Simulation summary

- Mo (space group #229), freestanding 0.91 nm thick membrane with (111) surface orientation, made, 10 atomic layers, 300 K, current along [1-21]: PBEsol + non-self-consistent spin-orbit coupling on rescaled r²SCAN geometries (remark: not checked against measurements) ballistic Landauer conductance per width 6.88 G₀/nm, Sharvin conductance per unit cross section GSh/A 0.590 ×10¹⁵ S/m², ballistic conductance per unit area relative to bulk 0.466, conductivity normalised by its bulk value at the same constant τ 0.174
- solid Cr(C5H4Me)2, molecular crystal, space group P21/c, 4 formula units per primitive cell: rev-vdW-DF2 mean Cr–C bond distance 2.150 Å, minimum intermolecular C–H distance 2.66 Å, shortest intermolecular d(H···H) 2.23 Å, shortest intermolecular d(C···C) 3.46 Å, minimum intermolecular Cr–C distance 4.40 Å
- polar o-HfO2 with 12.5% of the cations replaced by Ce, stress-free, one quasi-random Hf28Ce4O64 cell, uniform polarization reversal with oxygen crossing the cation planes, through Pbcm: HSE06 on r²SCAN+rVV10 geometries (remark: not checked against measurements) switching barrier Eb 191.3 meV per formula unit
- O3 adsorbed on bare Pd(111), coverage 0.95 per nm², intact: rev-vdW-DF2 (remark: at best metastable, as a reacted form is lower in r2SCAN+rVV10) min. d(O–Pd), adsorbate O to surface Pd 2.02 Å
- bare Ru(0001) surface, C atom (bonded to 3 H and C) of intact adsorbed butanal, coverage 0.99 per nm²: PBEsol ΔSCF on r²SCAN+rVV10 geometries (remark: not checked against measurements; the hole is probably overscreened in this small cell; a charge-transfer final state, so the main line may lie higher) core-level C 1s binding-energy shift (relative to C bonded to 3 H and C in gaseous butanal, after adding the adsorbate-free surface's work function) -0.82 eV
- gas-phase proton-transfer reaction SiH2Cl2 + (CH3)2NNH2 → SiHCl2NHN(CH3)2 + H2: transition-state theory with Eckart tunneling on PW6B95-D3(BJ)//ωB97X-D3(BJ) (remark: the same calculation in ωB97M-V missed its lab check on rates) decadic logarithm of the reaction rate constant in cm³ per molecule per second at 100 °C in the high-pressure limit -34.0, decadic logarithm of the reaction rate constant in cm³ per molecule per second at 200 °C in the high-pressure limit -30.3, decadic logarithm of the reaction rate constant in cm³ per molecule per second at 300 °C in the high-pressure limit -27.7, decadic logarithm of the reaction rate constant in cm³ per molecule per second at 400 °C in the high-pressure limit -25.8
- melt-quenched amorphous InGaZnO4 (quench rate 3 K/ps), Ga atom (with a share of the trapped electrons; neighbours O at 1.84, 1.89 and 1.99 Å; nearest metal In at 2.81 Å; 1.64 Å from the defect) at an O vacancy (charge 0; the missing O was bonded to 2 In and 1 Ga; nearest metals Ga at 1.6 Å, In at 1.8 Å, In at 2.4 Å, Ga at 3.3 Å and Zn at 3.4 Å): LAK ΔSCF on r²SCAN geometries (remark: not checked against measurements; a learned potential made the glass) Ga 2p core-level shift (CLS) from the mean Ga binding energy in the pristine film -0.53 eV
- pristine Cu(111), hexanethiol adsorbed, 0.88 nm² cell: transition-state theory on rev-vdW-DF2//r²SCAN+rVV10 (remark: this method missed its lab check on desorption; crowded by its periodic images) Arrhenius E_des for intact molecular desorption at 250 °C 1.03 eV, common logarithm of k_des in s⁻¹ for the molecularly adsorbed species leaving intact at 150 °C 5.8, common logarithm of k_des in s⁻¹ for the molecularly adsorbed species leaving intact at 250 °C 8.2, common logarithm of k_des in s⁻¹ for the molecularly adsorbed species leaving intact at 350 °C 9.8, common logarithm of k_des in s⁻¹ for the molecularly adsorbed species leaving intact at 450 °C 10.9